Simulation summary

Formula, Space group, Functional, Result
Pb2ZrTiO6, Cm, DFT (PBEsol), reciprocal of the direction-averaged inverse hole effective mass 0.558 m_0
AgCu7O4, C2/m, DFT (PBE), cell length a 6.404 Å; c-axis length 8.906 Å; density 6.066 g/cm³; average nearest-neighbor distance 1.889 Å; cell angle beta (conventional cell) 96.92 deg